Calculated properties

r2SCAN+rVV10 gives Zn2Al3Sb3Te2 (space group C2) an energy of formation of -0.33 eV per atom.
DD-RSH-CAM with spin-orbit coupling gives Li₆Mg₅In₄Cl₂₀ (space group No. 139) a computed excess of the least direct gap over the band gap by DD-RSH-CAM of 0.00 eV.